DFT results

| Crystal | Space group | Case | Theory | Remark | Result |
|---|---|---|---|---|---|
| W2SeTe3 | - | neutral W vacancy (next to 2 Se, 4 Te and 2 W) in a sheet, 36-atom cell, from the pure elements | N12 | doubtful: it includes the strain energy of another functional's geometry | formation enthalpy 2.58 eV |
| Y₂Mo₂O₇ pyrochlore | - | Y-site Sr (Sr_Y), 1 in 8 | HSE06 | - | near-Fermi-level density of states (DOS, window half-width ≈ 0.4 eV) 0.017 states/eV per atom; net magnetic moment of the simulation cell (spin only) 15 Bohr magnetons; maximum local spin moment 1.301 Bohr magnetons |
| Cs₂OsO₂F₄ | I4/mmm | O-site S (S_O), 1 in 8 | SevenNet-0 (machine-learned potential) | - | substitutional energy 2.33 eV |
| CoAl₃ | P4₂/mnm | neutral Co vacancy (V_Co), 32-atom cell | r²SCAN | - | near-Fermi-level density of states (DOS, window half-width ≈ 0.4 eV) 0.281 states/eV per atom |